DFT results

SevenNet-0 (machine-learned potential) run on W4Ta2CN5 (P3m1) finished: bulk elastic modulus = 344 GPa
r2SCAN+rVV10 run on ZnNiY2O6 (11-20) surface (R-3), slab thickness = 10.9 Å finished: calculated VBM–CBM gap = 0.87 eV